Simulation summary

Formula, Functional, Hirshfeld charge of W in the first reactant [e], Reacting H-N bond distance in reactant 2 [Å], H–N Mayer bond order in the second reactant (reacting bond)
gas-phase addition step W((CH3)3CN)2(N(CH3)2)2 + NH3 → W((CH3)3CNH)((CH3)3CN)(N(CH3)2)2(NH2), ωB97X-D3(BJ), 0.65, 1.01, 1.00